Simulation summary

formula	space group	system	theory	remark	result
L12 PdCu3	Pm-3m	-	GGA-PBE	doubtful	mean carrier speed at the Fermi energy 7.169 10⁵ m/s
L12 LaPd3	No. 221	-3% biaxial (001) strain at constant perpendicular cell length	LDA (VWN)	-	mean carrier speed at the Fermi energy 7.665 10⁵ m/s
L12 Cu3Pt	-	-	revPBE	doubtful	mean carrier speed at the Fermi energy 5.906 10⁵ m/s
BiCdGeP	No. 160	-	GGA-PBE	-	mean carrier speed at the Fermi energy 8.429 10⁵ m/s
Heusler Co2MnSb	No. 225	-	LAK	-	mean carrier speed at the Fermi energy 8.705 10⁵ m/s; maximum site-projected spin moment 3.626 Bohr magnetons
Sb	Pm-3m	-	GGA-PBE	-	mean carrier speed at the Fermi energy 15.84 10⁵ m/s
AuCu3-type In3Sc	-	-	rSCAN	doubtful	mean carrier speed at the Fermi energy 6.024 10⁵ m/s
zinc-blende CuF	-	-	GGA-PBE	-	mean carrier speed at the Fermi energy 1.125 10⁵ m/s
Sn2GeSi	R3m	-1% uniaxial strain along [0001]	GGA-PBEsol	doubtful	mean carrier speed at the Fermi energy 4.643 10⁵ m/s
AgAlRuW	No. 216	keeping the TaRuAgAl lattice	GGA-PBE	-	mean carrier speed at the Fermi energy 2.851 10⁵ m/s
Al2CuSn	No. 99	-	GGA-PBEsol	doubtful	mean carrier speed at the Fermi energy 8.938 10⁵ m/s
CCrSiZr	No. 160	at a pressure of 6 GPa	PW91	-	mean carrier speed at the Fermi energy 2.187 10⁵ m/s